DFT results

Calculations on the gas-phase dissociation WF5(NEt2) → WF5 + NEt2 with ωB97M-V//ωB97X-D3(BJ) (remark: not checked against measurements) yield a D_0 of 2.97 eV.
With r2SCAN-D4//ωB97X-D3(BJ), we obtain for the gas-phase dissociation Si(CF3)F → SiF + CF3 (remark: not checked against measurements) a D_0 of 2.77 eV.
Calculations on the removal of one fluorine atom from an isolated CrOF3 molecule to leave CrOF2 with PBE0-D3(BJ)//ωB97X-D3(BJ) (remark: not checked against measurements) yield a D_0 of 3.42 eV.
With B2GP-PLYP-D3(BJ)//ωB97X-D3(BJ), we obtain for the gas-phase dissociation SiBr(OMe)3 → Si(OMe)3 + Br (remark: not checked against measurements) a D_0 of 4.38 eV.
Calculations on HfF4(NH3)(g) dissociating to HfF4(g) and NH3(g) with PBE0-D3(BJ)//ωB97X-D3(BJ) (remark: not checked against measurements) yield a D_0 of 0.98 eV.
Calculations on the gas-phase dissociation Mo(NtBu)2H2 → Mo(NtBu)H2 + NtBu with r2SCAN-D4//ωB97X-D3(BJ) (remark: not checked against measurements; the double hybrid and the other functionals disagree) yield a D_0 of 5.06 eV.
Calculations on the Ge + Cl dissociation channel of the isolated GeCl molecule with PBE0-D3(BJ)//ωB97X-D3(BJ) (remark: not checked against measurements; an atom's spin-orbit lowering may be too small) yield a D_0 of 4.09 eV.
With PBE0-D3(BJ)//ωB97X-D3(BJ), we obtain for the gas-phase dissociation AsH2(NHtBu) → AsH2 + NHtBu (remark: not checked against measurements) a D_0 of 2.44 eV.